Within RPBE//r2SCAN+rVV10, the etch step *Al + *OH + HCl(g) → *Al-Cl + H2O(g) (HCl turning OH into H2O; once the site has reacted with 1 HCl) on bare α-Al2O3(1-102) (1.22 nm² cell) (remark: not checked against measurements) is found to have an adsorption energy before reaction (negative if bound) of -0.07 eV, a reaction energy (from the separated reactants to the separated products) of 0.81 eV and a reaction energy (from the separated reactants to the adsorbed products, before desorption) of -0.02 eV.

The reaction Zr-O-H* + Ti(OMe)4 → Zr-O-Ti(OMe)3* + MeOH (next cycle's ligand exchange; following O-H* + ZrCl4 → O-ZrCl3* + HCl and then O-ZrCl3* + H2O → O-ZrCl2(OH)* + HCl and then O-ZrCl2(OH)* + H2O → O-ZrCl(OH)2* + HCl and then O-ZrCl(OH)2* + H2O → O-Zr(OH)3* + HCl; the grafted Zr is bonded to one O and one OH of the surface) on (101) face of α-cristobalite (SiO2) bearing 4.9 single silanols (≡Si–OH) per square nanometre (slab area 1.63 nm² per cell) was studied in r2SCAN+rVV10 (remark: not checked against measurements), where its adsorption energy before reaction (negative if bound) equals -2.17 eV, its reaction energy (from the separated reactants to the separated products) equals -0.84 eV, its reaction energy (from the separated reactants to the separated products, at the best site found) equals -0.89 eV, its reaction energy (from the separated reactants to the adsorbed products, before desorption) equals -2.11 eV and its desorption energy of the gaseous product equals 1.27 eV.